Calculated properties

crystal & space group & system & functional & remark & result \\
\hline
IrRuScZr & F-43m & Hf-for-Sc substitution (Hf_Sc), site fraction 1/8 & PET-OMAD-S (machine-learned potential) & - & ΔE_sub 0.08 eV \\
BCo2GeY & - & thin (100)-oriented layer, about 7 Å thick, orientation given in the ordered crystal's axes, with nickel in place of the outermost cobalt & HSE06 & - & calculated band-gap energy 0.00 eV \\
CaZrO3 (calcium zirconate) & R3c & (11-20) facet, 8.4-Å-thick slab & PBEsol & - & calculated band-gap energy 3.79 eV \\
CoGe2Zr3 & Pnma & - & PBEsol & without LO-TO splitting & highest phonon wavenumber at q = 0 (without LO–TO splitting) 293 1/cm \\
SnTe4Y2 & C2/m & - & HSE12s+SOC & - & calculated band-gap energy 0.77 eV \\
FePdPt4 (101) surface & P4/mmm & 10.6-Å-thick slab & HSE06 & doubtful: it includes the strain energy of another functional's geometry & surface energy per unit area 1.83 J m⁻² \\
Al5Ba4 & P63/mmc & La-for-Ba substitution (La_Ba) (10-fold site), site fraction 1/16 & PBEsol & - & ΔE_sub 0.15 eV \\
CoFe2 (10-10) surface & P-3m1 & 10.3-Å-thick slab & HSE06 & - & density of states within about 0.2 eV of the Fermi energy 0.247 states/eV per atom; DOS spin polarization near EF -6.88 %; largest atomic spin magnetic moment 3.264 μ_B \\
AlHf4P (100) surface & I422 & 9.8-Å-thick slab & PBEsol & - & surface energy per unit area 2.52 J m⁻² \\
ScAuAl & P-62c & Zn substituting for Au (next to 6 Al and 3 Sc), 1 in 12 & LDA & - & density of states within about 0.4 eV of the Fermi energy 0.437 states/eV per atom \\
O6Ta3Ti & R-3 & S-for-O substitution (S_O) (4-fold site), site fraction 1/24 & r2SCAN & - & lattice constant a 7.970 Å; length of lattice vector c 14.55 Å; average nearest-neighbor distance at the 4-coordinate dopant site 2.451 Å; lattice volume change on a per-atom basis 1.743 % \\
B2CoMn (010) surface & Pmc21 & 4.0-Å-thick slab & PBEsol & - & vacuum work function 4.73 eV \\